First-principles data

amorphous InGaZnO4 cooled from the melt at 270 K/ps, O atom (bonded to 1 In, 1 Ga and 2 Zn; 3.69 Å from the defect) at an O vacancy holding two H (charge 0; as two H on metals; the missing O was bonded to 2 In and 2 Ga; nearest metals Ga at 1.8 Å, In at 2.1 Å, Ga at 2.4 Å, In at 2.5 Å and In at 3.6 Å)
functional: HSE06 on r2SCAN geometries
remark: such values missed their lab check; a learned potential made the glass
quadrupole coupling C_Q of ¹⁷O: 2.74 MHz